DFT results

We ran TASK on the (11-20) surface of ThCu2P2 (space group P-3m1) (7.9 Å film) and found that its electron affinity is 2.56 eV.
We ran rev-vdW-DF2 on the (101̄0) surface of Mg₂Si (magnesium silicide) (space group P6̄2m) (6.1 Å film) (remark: doubtful: it includes the strain energy of another functional's geometry) and found that its surface energy is 1.04 J/m².
When the (110) surface of Cu₂Hf (space group I4/mmm) (4.6 Å film) is calculated with GGA-PBEsol, the surface energy is 1.67 J/m².
We ran BEEF-vdW on a two-dimensional (2D) nanosheet of BiSb₂Te₄ (space group R3̄m) (2 layers) and found that its density of electronic states g(E) within roughly 0.2 eV on either side of the Fermi level is 0.452 states/eV per atom.
We ran HSE06 on the neutral Au_Al defect in Al₃AuNiPdHf₃ (space group P3) (27-atom cell, from the pure elements) (remark: doubtful: it includes the strain energy of another functional's geometry) and found that its formation enthalpy is 0.46 eV.
We ran GGA-PBEsol on NiCoMoSi₃ (space group Pm) and found that its density of electronic states g(E) within roughly 0.4 eV on either side of the Fermi level is 0.506 states/eV per atom and its ΔE_mix vs. R3m MoNi₂Si₃ and R3m MoCo₂Si₃ is 23.54 meV per atom.
We ran SevenNet-l3i5 (machine-learned potential) on CaZnAl (space group Imm2) and found that its bulk modulus B0 is 43 GPa.
We ran HSE06 on MgPd6Zn5 (space group Cmmm) and found that its density of electronic states g(E) within roughly 0.4 eV on either side of the Fermi level is 0.203 states/eV per atom.